First-principles data

Q: What does LDA give for a (11-20)-oriented surface of trigonal IrCo3Ni2 (P3m1, no. 156) (film 7.7 angstroms in thickness)?
A: The density of states within about 0.2 eV of the Fermi level is 1.562 states/eV per atom, the spin polarisation near the Fermi level is -51.74 % and the largest spin moment on one atom is 1.846 μB.